## decomposition of HCOOH* to HCOO* + H* over Ir(211) in the presence of coadsorbed cyclopentadienyl (Cp) at 1.6 nm⁻², 1.82 nm² surface supercell
harmonic transition-state theory on rev-vdW-DF2 results
remark: this method missed its lab check on clean surfaces' barriers
log10 of the forward rate coefficient in s⁻¹ at 200 °C: 13.0
log10 of the forward rate coefficient in s⁻¹ at 300 °C: 13.0
log10 of the forward rate coefficient in s⁻¹ at 400 °C: 13.0
common logarithm of the rate constant of the back reaction in s⁻¹ per site, at 300 °C and unit coverages: 2.1

## OH–Si(111) with one OH on every atop site, band of the Si-O stretch of OH bonded to Si (mixed with the motion of the slab's own bonds; the lower in wavenumber of 2 such; 7 modes per cell) at the reacting site before the step O-H* + HfCl4 → O-HfCl3* + HCl, 1.2 nm² supercell
r2SCAN+rVV10 results
remark: an idealized termination
lowest harmonic frequency in the band: 792 cm^-1
highest harmonic frequency in the band: 809 cm^-1

## Rh(acac)(CO)<sub>2</sub>* → Rh(acac)(CO)* + CO* on Rh(111) with 15.9 Zn per nm² preadsorbed, 1.57 nm² cell, acac: acetylacetonate
RPBE//rev-vdW-DF2 results
remark: it binds differently on the clean surface
transition-state energy relative to that on the clean surface, both referenced to the gas phase: 1.82 eV

## amorphous In-Ga mixed oxide with a molar In-to-Ga ratio of 3:1, In atom (bonded to 6 O at 2.08 to 2.34 Å), undefected host, quenched structure no. 8
HSE06 on r2SCAN geometries results
remark: such values missed their lab check, which had only other elements; a learned potential made the glass
nuclear quadrupole interaction constant C_Q(¹¹⁵In): 167 MHz

## OH-covered β-Ga<sub>2</sub>O<sub>3</sub>(010) (terminal hydroxyl density 5.8 nm⁻², bridging hydroxyl density 5.8 nm⁻²), C atom (in C11H25HfN3; bonded to 3 H and N; C-N 1.47 Å) of reacted HfCp(NMe2)3 (turned into C11H25HfN3 (with H2 from the slab, on O)), adsorbate coverage of 0.73 per nm²
r2SCAN ΔSCF on r2SCAN+rVV10 geometries results
remark: not checked against measurements; other products may be lower
C 1s binding energy shift vs. C bound to 3 H and N in HfCp(NMe2)3 vapor: 0.97 eV
initial-state term of the carbon 1s core-level shift (CLS), taking carbon bonded to 3 H and N in an isolated (C₅H₅)Hf[N(CH₃)₂]₃ molecule as zero: 1.50 eV
C 1s XPS shift, final-state part (ref. C bonded to 3 H and 1 N in HfCp(NMe2)3 gas): -0.53 eV

## β-Si3N4(0001) with 6.0 OH and 6.0 NH per nm², B atom (bonded to 3 F, and to O of the surface) of intact adsorbed BF3, coverage 0.67 per nm²
r2SCAN on r2SCAN+rVV10 geometries results
remark: the surface is metastable, as it has a lower form; a bond of the surface opens
net Bader charge of the boron atom in the ground state: 2.46 e
Bader charge on core-ionised B, counting the hole's positive charge: 2.34 e
change in adsorbate Bader electron population from the ground state to the core-hole state (overestimates electron transfer): 0.40

## SiF<sub>3</sub> on Si-precovered (14.8 nm⁻²), Si-terminated Mo<sub>3</sub>Si(110), 1.35 nm² surface supercell
RPBE//rev-vdW-DF2 results
remark: the same calculation in rev-vdW-DF2 missed its lab check on clean surfaces; the surface itself rearranges; the layer has a lower arrangement that the search missed
formation energy (gas-phase references: HF, SiH<sub>4</sub>, H<sub>2</sub>): -3.79 eV
ΔE<sub>ads</sub> relative to the clean surface (positive = weaker adsorption): -0.02 eV

## the reaction SiH2Cl2* → SiH2Cl* + Cl* on Si-terminated tetragonal WSi2(112) precovered with 18.5 W per nm², 1.24 nm² cell
harmonic transition-state theory on rev-vdW-DF2 results
remark: this method missed its lab check on clean surfaces' barriers; an adsorbed state may be short-lived; the layer is metastable; only an estimate, as no saddle converged; further bonds break past the saddle
common logarithm of the rate constant of the back reaction in s⁻¹ per site, at 300 °C and unit coverages: 1.9

## bare Ge(100) in the p(2×2) buckled-dimer reconstruction, Cl atom (in Cl5Si2; bonded to Si; Cl-Si 2.07 Å; one of 4 alike) of reacted Si2Cl6 (split into Cl5Si2 (on Ge) and Cl (on Ge)), adsorbate coverage of 0.78 per nm²
HSE06 ΔSCF on r2SCAN+rVV10 geometries results
remark: not checked against measurements; other products may be lower
Cl 2p3/2 XPS chemical shift referenced to the Cl atom bonded to Si in the free Si<sub>2</sub>Cl<sub>6</sub> molecule: -1.99 eV

## amorphous In-Ga-Zn-O (In:Ga:Zn = 1:1:4), In atom (bonded to 6 O; 3.74 Å from the defect) at interstitial H (charge +1; as a hydroxyl; nearest metals Zn at 2.4 Å, Zn at 2.5 Å, Zn at 2.5 Å, Zn at 2.7 Å and In at 3.2 Å)
HSE06 on r2SCAN geometries results
remark: such values missed their lab check, which had only other elements; a learned potential made the glass
nuclear quadrupole interaction constant C_Q(¹¹⁵In): 45 MHz

## Ni<sub>2</sub>Al<sub>3</sub> (P-3m1), vacancy-assisted Fe migration, replacing nickel, with a nickel-site vacancy as its partner
PBEsol on r2SCAN geometries results
magnetic moment of Fe at the transition state: 0 μ_B

## θ-Al<sub>2</sub>O<sub>3</sub> (C2/m), (Ga<sub>Al</sub> + N<sub>O</sub>) complex, ground-state structure at each charge state q
HSE06 hybrid DFT results
remark: not checked against measurements
(+/0) thermodynamic transition level above the valence band edge: 1.34 eV
pressure derivative of the (+1/0) level position above the valence-band maximum: -8 meV/GPa
pressure derivative of the (+1/0) level depth below the conduction-band minimum: 54 meV/GPa